Simulation summary

We ran DFT (PBEsol) on Hf2TaC3 [P-3m1] and found that its cell volume per atom is 11.7 Å3/atom.